Simulation summary

| formula | space group | system | method | remark | result |
|---|---|---|---|---|---|
| 4H-silicon carbide | P6_3mc, No. 186 | complex formed by chlorine substituting for carbon and a silicon-on-carbon antisite (ClC–SiC), 4H polytype, charge +3, C1 symmetry, local vibrational mode: the highest of 2, in a phonon gap | r2SCAN meta-GGA | its lab check passed, but had no case like this | harmonic vibrational frequency 698 1/cm; harmonic frequency with the defect's ²⁸Si replaced by ³⁰Si 688 1/cm |
| a-Si2N2O with NH2, OH and NH surface densities of 1.7, 3.4 and 3.4 nm⁻² | - | band of the symmetric N-H stretch of NH2 bonded to Si (2 modes per cell), A_cell = 1.2 nm² | DFT (PBEsol) | such values missed their lab check in r2SCAN+rVV10; one small patch, and a learned potential made the glass | intensity-weighted average harmonic wavenumber 3414 1/cm |
| zinc-blende SiGe | F-43m, No. 216 | complex formed by the fluorine interstitial and the hydrogen interstitial (F_i–H_i), an ordered alloy, charge 0, C3v symmetry, local vibrational mode: the highest of 5, mainly a stretch of Ge-H | r2SCAN meta-GGA | rough, as the stretch pulls hard on its neighbours | harmonic vibrational frequency 1986 1/cm; ω_harm (64-site cell, 1 k-point) 1988 1/cm; harmonic LVM frequency ω after D-for-H substitution at the defect 1410 1/cm |
| 2H-tungsten diselenide | - | complex formed by phosphorus substituting for selenium and the hydrogen interstitial (P_Se–H_i), 2H polytype, at the measured lattice, charge 0, C3v symmetry, local vibrational mode: the highest of 4, mainly a stretch of P-H | HSE06 hybrid DFT | - | harmonic vibrational frequency 2459 1/cm |
| hydroxylated (101) face of α-cristobalite SiO2 with 4.9 OH nm⁻² present as single silanols | - | gain peak (mostly the O-H stretch of hydrogen-bonded OH bonded to Si) in the infrared difference spectrum (after less before, reacting groups only, field normal to the surface, 20 cm-1 line width) of the step O-HfCl3* + N2H4 → O-HfCl2(NHNH2)* + HCl (earlier: HfCl4 binds at O-H and loses Cl as HCl), A_cell = 1.6 nm² | r2SCAN+rVV10 | such values missed their lab check in r2SCAN+rVV10; the product may have lower forms | harmonic frequency 3273 1/cm |
| hydroxylated α-Al2O3(0001), with 15.3 bridging OH per nm² | - | band of the Mo-O stretch of O bonded to Al and Mo (mixed with the bend of OH bonded to two Al; one mode per cell) at the reacting site after the step O-H* + MoCl5 → O-MoCl4* + HCl, 1.4 nm² cell | rev-vdW-DF2 | such values missed their lab check in r2SCAN+rVV10; the product may have lower forms | harmonic frequency 897 1/cm |
| β-Si3N4(0001) covered with NH2 (6.0 nm⁻²) and NH (6.0 nm⁻²) | - | band of the antisymmetric Si-N stretch of NH bonded to two Si (one mode per cell) at the reacting site before the step N-H* + Hf(NEtMe)4 → N-Hf(NEtMe)3* + HNEtMe, A_cell = 1.5 nm² | DFT (PBEsol) | such values missed their lab check in r2SCAN+rVV10; less sure, as it couples to atoms that were held | harmonic frequency 929 1/cm |
| pristine Si(001)(2×1) | - | band of the symmetric Si-H stretch of SiH2 bonded to Si (one mode per cell) at the reacting site after the step Si2H6(g) → Si2H5* + H* (at the two atoms of one dimer (bare Si and bare Si)), A_cell = 2.4 nm² | DFT (PBEsol) | the product may have lower forms | harmonic frequency 2081 1/cm |
| hydroxylated rutile SnO2(110), with 4.7 terminal OH and 4.7 bridging OH per nm² | - | band of the torsion of OH bonded to Sn (3 modes per cell), 1.3 nm² cell | rev-vdW-DF2 | such values missed their lab check in r2SCAN+rVV10 | intensity-weighted average harmonic wavenumber 581 1/cm |
| OH-covered monoclinic HfO2(-111) (2.3 terminal OH nm⁻², 2.3 bridging OH nm⁻²) | - | band of the bend of OH bonded to two Hf (the higher in wavenumber of 2 such; 2 modes per cell) at the reacting site before the step OH* + EtSH → SEt* + H2O, A_cell = 1.3 nm² | r2SCAN+rVV10 | such values missed their lab check in r2SCAN+rVV10 | intensity-weighted average harmonic wavenumber 1084 1/cm; harmonic freq. (deuterated, H → D) 786 1/cm |
| HfSiO4 (hafnium silicate) | I4_1/amd, No. 141 | complex formed by the hafnium vacancy and the hydrogen interstitial (V_Hf–H_i), charge -3, C1 symmetry, local vibrational mode: the only one, mainly a stretch of O-H | RPBE at r2SCAN's lattice | - | harmonic vibrational frequency 3464 1/cm |
| clean AlAs(110) | - | band of the bend of AsH bonded to Al and C (mixed with the skeletal bend at C bonded to As and three C; the lower in wavenumber of 2 such; one mode per cell) at the reacting site after the step AsH2C(CH3)3(g) → AsHC(CH3)3* + H* (at two bonded surface atoms (bare Al and bare As)), A_cell = 1.4 nm² | rev-vdW-DF2 | the product may have lower forms | harmonic frequency 493 1/cm |
| gaseous PBr2 | - | name: phosphorus dibromide | ωB97X-D3(BJ) | - | harmonic vibrational frequency of mode 1 of 3 (ascending order) 135 1/cm; harmonic vibrational frequency of mode 2 of 3 (ascending order) 435 1/cm; harmonic vibrational frequency of mode 3 of 3 (ascending order) 437 1/cm |
| GaN(0001), with NH2 on three in four of the top Ga atoms and NH3 on the rest | - | band of the N-H stretch of hydrogen-bonded NH3 bonded to Ga (mixed with the N-H stretch of hydrogen-bonded NH2 bonded to Ga; the highest in wavenumber of 3 such; 3 modes per cell), 1.0 nm² cell | r2SCAN+rVV10 | the slab has an unscreened polarization field | intensity-weighted average harmonic wavenumber 3349 1/cm; harmonic freq. (deuterated, H → D) 2459 1/cm |
| HfZrO4 (HZO) | Pc, No. 7 | complex formed by the hydrogen interstitial and an oxygen self-interstitial (H_i–O_i), polar orthorhombic phase, Hf and Zr in alternate (001) planes, charge +1, at a 3-fold site of O, C1 symmetry, local vibrational mode: the highest of 4, mainly a stretch of O-H | r2SCAN meta-GGA | - | harmonic vibrational frequency 3622 1/cm; harmonic LVM frequency ω after D-for-H substitution at the defect 2634 1/cm; ω_harm (¹⁶O→¹⁸O, one O at 0.97 Å from defect H) 3610 1/cm |
| h-boron nitride | P6_3/mmc, No. 194 | complex formed by a nitrogen-on-boron antisite and the hydrogen interstitial (N_B–H_i), at the measured lattice, charge +1, C3v symmetry, local vibrational mode: the only one, mainly a stretch of N-H | DFT (PBEsol) | - | harmonic vibrational frequency 2663 1/cm |
| gaseous NbO2Br⁻ | - | doublet, anion of: bromodioxoniobium | ωB97X-D3(BJ) | - | harmonic vibrational frequency of mode 1 of 6 (ascending order) 83 1/cm; harmonic vibrational frequency of mode 2 of 6 (ascending order) 129 1/cm; harmonic vibrational frequency of mode 3 of 6 (ascending order) 215 1/cm; harmonic vibrational frequency of mode 4 of 6 (ascending order) 339 1/cm; harmonic vibrational frequency of mode 5 of 6 (ascending order) 913 1/cm; harmonic vibrational frequency of mode 6 of 6 (ascending order) 970 1/cm |
| gaseous MnI3⁻ | - | sextet, anion of: manganese triiodide | ωB97X-D3(BJ) | - | harmonic vibrational frequency of mode 1 of 6 (ascending order) 41 1/cm; harmonic vibrational frequency of mode 2 of 6 (ascending order) 43 1/cm; harmonic vibrational frequency of mode 3 of 6 (ascending order) 78 1/cm; harmonic vibrational frequency of mode 4 of 6 (ascending order) 133 1/cm; harmonic vibrational frequency of mode 5 of 6 (ascending order) 260 1/cm; harmonic vibrational frequency of mode 6 of 6 (ascending order) 261 1/cm |
| beta-gallium oxide | C2/m, No. 12 | carbon interstitial (C_i), charge +4, Cs symmetry, local vibrational mode: the 3rd highest of 4 found about its light atoms, mostly of atoms other than the defect's C | PBEsol at r2SCAN's lattice | its lab check passed, but had no case like this; further local modes may be missing | harmonic vibrational frequency 1033 1/cm |
| InGaZnO4 (IGZO) | P2/m, No. 10 | silicon substituting for gallium (SiGa), Ga and Zn ordered in rows, charge +1, Cs symmetry, local vibrational mode: the 4th highest of 4 | r2SCAN meta-GGA | its lab check passed, but had no case like this | harmonic vibrational frequency 784 1/cm; harmonic frequency with the defect's ²⁸Si replaced by ³⁰Si 778 1/cm |
| Ge (germanium) | - | complex formed by substitutional carbon and the hydrogen interstitial (C_Ge–H_i), at the measured lattice, charge -1, C3v symmetry, local vibrational mode: the 2nd highest of 4, a bend or wag of H across its bond to C, 2-fold degenerate | r2SCAN meta-GGA | - | harmonic vibrational frequency 1060 1/cm; ω_harm (64-site cell, 1 k-point) 1069 1/cm; harmonic LVM frequency ω after D-for-H substitution at the defect 772 1/cm; harmonic frequency with ¹³C substituted for ¹²C at the defect C atom 1058 1/cm |
| gaseous GaBr2I⁺ | - | doublet, cation of: dibromoiodogallium | ωB97X-D3(BJ) | - | harmonic vibrational frequency of mode 1 of 6 (ascending order) 58 1/cm; harmonic vibrational frequency of mode 2 of 6 (ascending order) 88 1/cm; harmonic vibrational frequency of mode 3 of 6 (ascending order) 92 1/cm; harmonic vibrational frequency of mode 4 of 6 (ascending order) 190 1/cm; harmonic vibrational frequency of mode 5 of 6 (ascending order) 261 1/cm; harmonic vibrational frequency of mode 6 of 6 (ascending order) 428 1/cm |
| hydroxylated monoclinic ZrO2(-111), with 2.3 terminal OH, 2.3 bridging OH and 2.3 H2O per nm² | - | band of the torsion of OH bonded to Zr (3 modes per cell), 1.3 nm² cell | DFT (PBEsol) | such values missed their lab check in r2SCAN+rVV10 | intensity-weighted average harmonic wavenumber 593 1/cm |
| ZnO (zinc oxide) | - | complex formed by the zinc vacancy and the hydrogen interstitial (V_Zn–H_i), charge -1, Cs symmetry, local vibrational mode: the 2nd highest of 5 found about its light atoms, a bend or wag of H across its bond to O | RPBE at r2SCAN's lattice | further local modes may be missing | harmonic vibrational frequency 862 1/cm |